DFT results

r2SCAN+U+rVV10 gives C12H18Mn3N4O18 (P-1) an elastic stiffness constant C44 of 33.7 GPa, an elastic stiffness constant C55 of 15.1 GPa, an elastic stiffness constant C66 of 19.5 GPa, an elastic stiffness constant C14 of 1.3 GPa, an elastic stiffness constant C15 of -4.8 GPa and an elastic stiffness constant C16 of 4.3 GPa.
HSE06 hybrid DFT gives C11H10BrNO2 (P21) a calculated direct band gap of 4.00 eV and a bandgap calculated with spin–orbit coupling (SOC) of 3.88 eV.